First-principles data

infinite-layer LaNiO$_2$, Cl at the O position, substitution level 1/16 | r2SCAN meta-GGA (remark: doubtful) | substitution energy E$_{sub}$ 3.4 eV
InTe (Fm-3m), Pt substituting for In, 1 in 16 | DFT (PBEsol) (remark: doubtful) | substitution energy E$_{sub}$ 0.3 eV
CsCl-type IrAl, Pd at the Ir position, substitution level 1/16 | HSE06 hybrid DFT | substitution energy E$_{sub}$ 0.8 eV
NiAlGe (F$\bar{4}$3m), Zn at the Ni position, substitution level 1/8 | HSE06 hybrid DFT | substitution energy E$_{sub}$ 1.7 eV
D022 TaPd3 (I4/mmm), Si substituting for Pd (site 1 of 2), 1 in 27 | r2SCAN meta-GGA | substitution energy E$_{sub}$ 0.3 eV
MnZnGa$_2$ (P4/mmm), Re at the Mn position, substitution level 1/8 | DFT (PBEsol) | substitution energy E$_{sub}$ 1.0 eV
In$_2$SnO$_5$ (Cmcm), Pb at the In position, substitution level 1/8 | r2SCAN+SOC (remark: doubtful: it includes the strain energy of another functional's geometry) | substitution energy E$_{sub}$ 2.9 eV
γ-pentaniobium trisilicide, K at the Nb position (8-fold site), substitution level 1/20 | r2SCAN meta-GGA | substitution energy E$_{sub}$ 6.4 eV
SrBiO$_3$ (C2/c), As at the Bi position (site 2 of 2), substitution level 1/8 | r2SCAN meta-GGA | substitution energy E$_{sub}$ -0.9 eV
MgSc$_2$SnO$_6$ (R3), Zn at the Mg position, substitution level 1/4 | MS1 (remark: doubtful: it includes the strain energy of another functional's geometry) | substitution energy E$_{sub}$ 3.1 eV
SrMg$_{11}$Pt (C2/m), Ba at the Sr position, substitution level 1/4 | OFR2 (remark: doubtful: it includes the strain energy of another functional's geometry) | substitution energy E$_{sub}$ 0.0 eV
enargite Cu$_3$AsS$_4$, N at the S position (site 2 of 3), substitution level 1/16 | r2SCAN meta-GGA | substitution energy E$_{sub}$ 1.9 eV